halite-type GaN with chromium replacing 8.33% of the host cations, no applied stress, one SQS realization with cell contents Ga<sub>44</sub>Cr<sub>4</sub>N<sub>48</sub> by r2SCAN (remark: not checked against measurements; an electronic state is unsure) -> cell length a 4.216 Å
Nd-substituted AlN in the zinc blende structure, with a Nd cation site fraction of 4.17%, no applied stress, one SQS realization with cell contents Al<sub>46</sub>Nd<sub>2</sub>N<sub>48</sub> by PBEsol (remark: not checked against measurements) -> cell length a 4.420 Å
perovskite SrZrO3 with 1 Mg for Sr in 8 formula units, stress-free, space group Pm, pseudocubic axes a ≤ b ≤ c by r2SCAN+rVV10 (remark: not checked against measurements) -> a-axis length 4.080 Å, cell parameter along the b axis 4.088 Å, lattice constant c 4.091 Å, V/Z 68.22 Å³, average bond angle at the anions bridging octahedra 153.3 degrees, max. cell-angle deviation from 90° 0.9 degrees
perovskite SrZrO<sub>3</sub> with 1 Zr replaced by Ge in a supercell of 8 formula units, equilibrium P-1 lattice, pseudocubic axes a, b, c from shortest to longest by r2SCAN+rVV10 (remark: not checked against measurements) -> a-axis length 4.062 Å, cell parameter along the b axis 4.064 Å, lattice constant c 4.067 Å, V/Z 67.14 Å³, average bond angle at the anions bridging octahedra 159.1 degrees, max. cell-angle deviation from 90° 0.1 degrees
layered hexagonal AlN alloyed with Ca and Hf (8.33% and 8.33% of the cation sublattice, respectively), flat layers imposed, in-plane cell vectors of the wurtzite phase's (0001) plane scaled by +3% biaxial strain, one special quasi-random Al<sub>40</sub>Ca<sub>4</sub>Hf<sub>4</sub>N<sub>48</sub> cell by r2SCAN (remark: not checked against measurements) -> cell length a 3.303 Å, c 4.402 Å
rock salt-type GaN:Li,Ti (12.5% Li, 25% Ti, relative to all cations), no applied stress, one SQS realization with cell contents Ga<sub>30</sub>Ti<sub>12</sub>Li<sub>6</sub>N<sub>48</sub> by PBEsol (remark: not checked against measurements) -> cell length a 4.231 Å
layered hexagonal (held flat) AlN with Y on 25% of the cation sites, with the dopants filling adjacent basal planes in turn, stress-free, Al36Y12N48 cell by PBEsol (remark: not checked against measurements) -> cell length a 3.590 Å, c 4.256 Å
perovskite PbTiO3 with 2 Zr for Ti in 8 formula units, one quasi-random cell, stress-free, space group P4mm, pseudocubic axes a ≤ b ≤ c by PBEsol (remark: not checked against measurements; functionals give different forms of the perovskite cell) -> a-axis length 3.922 Å, cell parameter along the b axis 3.922 Å, lattice constant c 4.274 Å, V/Z 65.76 Å³, average bond angle at the anions bridging octahedra 165.4 degrees
Ca-substituted ZnS in the zinc blende structure, with a Ca cation site fraction of 16.7%, no applied stress, one SQS realization with cell contents Zn<sub>40</sub>Ca<sub>8</sub>S<sub>48</sub> by LDA (remark: not checked against measurements) -> cell length a 5.415 Å
layered hexagonal phase of GaN with an indium cation fraction of 8.33%, constrained to stay flat, in-plane cell vectors of the wurtzite phase's (0001) plane scaled by -2% biaxial strain, one special quasi-random Ga<sub>44</sub>In<sub>4</sub>N<sub>48</sub> cell by PBEsol (remark: not checked against measurements) -> cell length a 3.148 Å, c 5.627 Å
layered hexagonal GaN alloyed with Zn and Ge (4.17% and 4.17% of the cation sublattice, respectively), flat layers imposed, no applied stress, one SQS realization with cell contents Ga<sub>44</sub>Zn<sub>2</sub>Ge<sub>2</sub>N<sub>48</sub> by LDA (remark: not checked against measurements) -> cell length a 3.278 Å, c 4.678 Å
zinc blende AlN with Ga on 12.5% of the cation sites and Y on 12.5% of the cation sites, stress-free, one quasi-random Al36Ga6Y6N48 cell by PBEsol (remark: not checked against measurements) -> cell length a 4.495 Å
zinc blende ZnO doped with Ge on 2.08% of cation sites, charge-compensated by cation vacancies on 2.08% of cation sites, no applied stress, one SQS realization with cell contents Zn<sub>46</sub>GeO<sub>48</sub> by r2SCAN (remark: not checked against measurements) -> cell length a 4.554 Å
zinc blende AlN with Be on 4.17% of the cation sites and Ti on 4.17% of the cation sites, stress-free, one quasi-random Al44Be2Ti2N48 cell by PBEsol (remark: not checked against measurements) -> cell length a 4.371 Å
sphalerite-type AlN with Ga and La occupying 8.33% and 8.33% of the cation sublattice, respectively, no applied stress, one SQS realization with cell contents Al<sub>40</sub>Ga<sub>4</sub>La<sub>4</sub>N<sub>48</sub> by PBEsol (remark: not checked against measurements) -> cell length a 4.480 Å
NiAl<sub>3</sub> (Pnma), cementite structure, c < a < b by PBEsol -> cell length a 6.574 Å, unit-cell edge length b 7.325 Å, lattice constant c 4.777 Å [experiment: a = 6.61 Å (ε, oP16, on the paper's own axes)]